Calculated properties

compound; symmetry; case; method; 100 × F_cubic/F_harmonic at classical thermal displacements; percent of heat-carrying phonon scattering due to four-phonon processes; tunnelling contribution as a percentage of thermal conductivity
Co2Si; Pnma; at 600 K; r2SCAN; 23; 9; 11